First-principles data

Crystal & Symmetry & Case & Functional & Remark & Work function Φ [eV] \\
\hline
orthorhombic Ga$_4$IrCa(001) slab & Pmma & 6.9 Å film & HSE06 & - & 3.45 \\
tetragonal BiTi$_2$(100) slab & I4/mmm & 8.1 Å film & HISS & doubtful: the cells may differ in a second way, such as a distortion that only some of them made, so their differences needn't come from the stated change & 4.07 \\
cubic Rh$_2$ZrSc(110) slab & Fm$\bar{3}$m & 6.8 Å film & PBEsol & - & 4.11 \\
Al$_3$Cr & - & (0001)-oriented film, about 9 Å thick & LDA & - & 4.59 \\
tetragonal Pd$_2$ZrMg(110) slab & P4/mmm & 9.1 Å film & PBEsol & - & 3.97 \\
Mg3Sc4Rh & P4/mmm & (110) surface, 6.9 Å film & r2SCAN+D3(BJ)-ATM & - & 3.49 \\
tetragonal CoRu$_2$Sc$_3$(101) slab & P4/mmm & 11.9 Å film & vdW-DF3-opt1 & - & 3.70 \\
Cr2FeAl & F-43m & (110) surface, 4.0 Å film & PBEsol+SOC & doubtful & 4.68 \\
tetragonal CuRu$_4$Zr$_5$(101) slab & P4/mmm & 12.6 Å film & BEEF-vdW & - & 3.92 \\
monoclinic Cu$_5$Ni$_6$Ta(001) slab & P2/m & 6.1 Å film & PBEsol & - & 4.89 \\
tetragonal Be$_4$B(100) slab & P4/nmm & 6.7 Å film & HSE06 & - & 4.72 \\
tetragonal Ni$_2$YLa$_2$B$_2$N$_3$(100) slab & I4/mmm & 3.6 Å film & r2SCAN+rVV10 & - & 2.82 \\
monoclinic CuPt$_5$(100) slab & C2/m & 5.8 Å film & HSE06 & - & 5.83 \\
tetragonal BiSc$_3$Te$_2$(001) slab & I4/mmm & 8.8 Å film & r²SCAN & - & 3.07 \\
monoclinic CuUO$_4$(010) slab & P2$_1$/c & 9.9 Å film & LDA & - & 6.47 \\
cubic SnCoIrSc(110) slab & F$\bar{4}$3m & 8.9 Å film & PBEsol & - & 4.06 \\
Ni3Si4 & C2/m & (010) surface, 3.6 Å film & LDA & - & 5.03 \\
HfGe & Fm-3m & (001) surface, 21.5 Å film & PBEsol & - & 4.42 \\
Rh3Cu & P-6m2 & (11-20) surface, 4.0 Å film & HSE06 & - & 4.15 \\
Nb3Se2 & - & neutral Nb vacancy (10-fold site) in a sheet, 45-atom cell & r2SCAN+SOC & - & 4.14 \\
Mg4Sn3 & Immm & (100) surface, 4.9 Å film & HSE06 & - & 3.92 \\
La2Pd2Sn & - & (100) film, about 12 Å thick (on the ordered crystal's own axes) & PBEsol & - & 2.71 \\
tetragonal TaTiSb(001) slab & I4/mmm & 14.3 Å film & vdW-DF-cx & - & 3.36 \\
Au8Ga3Sn2 & C2/m & (100) surface, 20.0 Å film & r²SCAN & - & 4.52 \\